DFT (r2SCAN) predicts that Cd3KCs2P3 (P4/nmm) has an E_f of -0.46 eV atom⁻¹.
DFT (r2SCAN) predicts that Sn3Zr2O10 (C2/m) has an E_f of -2.54 eV atom⁻¹.
r2SCAN+rVV10 predicts that CoCaSi2O6 pyroxene has an E_f of -2.82 eV atom⁻¹.
DFT (r2SCAN) gives La4Co2Fe2O11 (Pm) an E_f of -2.62 eV atom⁻¹.
HSE06+D3 predicts that Bi2YO4Cl (P4/mmm) has an E_f of -2.17 eV atom⁻¹.
DFT (r2SCAN) gives Pt6PrB2 (P6/mmm) an E_f of -0.29 eV atom⁻¹.
DFT (r2SCAN) gives Os2Re2EuB4 (P-4) an E_f of -0.34 eV atom⁻¹.
DFT (r2SCAN) gives PuW2O7 (Cmc21) an E_f of -2.55 eV atom⁻¹.
DFT (r2SCAN) gives AlBP2O8 (C2) an E_f of -2.64 eV atom⁻¹.
r2SCAN+rVV10 predicts that Ag3TlNa2S3 (P21/m) has an E_f of -0.54 eV atom⁻¹.
hybrid DFT (HSE06) gives TaLi3O4 (P63mc) an E_f of -2.55 eV atom⁻¹.
r2SCAN+rVV10 predicts that BiLaOTe2 (R-3m) has an E_f of -1.72 eV atom⁻¹.
r2SCAN+rVV10 gives AlCa3As3 (Pnma) an E_f of -1.27 eV atom⁻¹.
r2SCAN+D4 predicts that Cd3SbSe4I (P63mc) has an E_f of -0.59 eV atom⁻¹.
r2SCAN+rVV10 gives KRb2CsS4 (P31m) an E_f of -1.12 eV atom⁻¹.
r2SCAN+U gives FeCuNa2O4 (P42/m) an E_f of -1.37 eV atom⁻¹.